{"formula": "InGaZnO4 in the amorphous state", "case": "Ga atom (bonded to 4 O; 3.99 Å from the defect) at an O vacancy holding one H (charge +1; as H on metal; the missing O was bonded to 1 In, 1 Ga and 2 Zn; nearest metals Ga at 2.0 Å, Zn at 2.2 Å, Zn at 2.4 Å, In at 3.0 Å and Ga at 3.1 Å)", "xc": "r2SCAN meta-GGA", "remark": "not checked against measurements; a learned potential made the glass; without the cell's charged background, about 0.2 eV higher per unit of positive charge; with the core hole its sign may differ", "initial-state Ga 1s binding energy relative to the average for gallium in the defect-free film [eV]": 0.15, "initial-state contribution to the Ga 1s binding energy shift, referenced to the same atom with no defect present [eV]": -0.01}
{"formula": "Ga2O3 in the amorphous state", "case": "Ga atom (neighbours O at 1.82, 1.84, 1.86 and 1.91 Å; nearest metal Ga at 2.97 Å; 2.85 Å from the defect) at an O vacancy (charge +2; the missing O was bonded to 3 Ga; nearest metals Ga at 2.6 Å, Ga at 2.8 Å, Ga at 2.8 Å, Ga at 3.0 Å and Ga at 3.2 Å)", "xc": "r2SCAN meta-GGA", "remark": "not checked against measurements; a learned potential made the glass; without the cell's charged background, about 0.2 eV higher per unit of positive charge; with the core hole its sign may differ", "initial-state Ga 1s binding energy relative to the average for gallium in the defect-free film [eV]": 0.60, "initial-state contribution to the Ga 1s binding energy shift, referenced to the same atom with no defect present [eV]": 0.47}